First-principles data

r²SCAN+U run on RhMnBiO6 (P4_2nm) finished: V/N = 11.3 Å^3/atom